DFT results

BEEF-vdW run on tantalum monoboride in Cmcm, orthorhombic, (100) face, 4.9 Å thick film finished: computed band gap = 0.0 eV [lab value: bulk TaB (Cmcm): band gap = 0 eV (a metal, no gap)]
SCAN+rVV10 run on BaCrO4 in I41/amd, (110) surface, 11.1 Å film finished: computed band gap = 2.8 eV [lab value: bulk BaCrO4 (Pnma): band gap = 2.6 eV]
r²SCAN run on Ba₃PbCu₄Te₈ in I4mm, tetragonal finished: computed band gap = 0.0 eV
r²SCAN run on Mg₂In₇ in P-31m, trigonal, (0001) face, 21.9 Å thick film finished: computed band gap = 0.0 eV